DFT results

Crystal; Space group; Functional; Raman shift of the strongest line [cm^-1]; Area percentage of the strongest Raman peak; Raman efficiency dS/dΩ of the most intense line [×10⁻⁹ per cm per sr]; Raman efficiency (total) [×10⁻⁹ per cm per sr]; Average electronic dielectric constant
half-Heusler ScPtSb; -; r2SCAN; 154; 95; 18000; 19000; 15.99
SrAl2O4; P21; r2SCAN; 464; 42; 26; 62; 2.75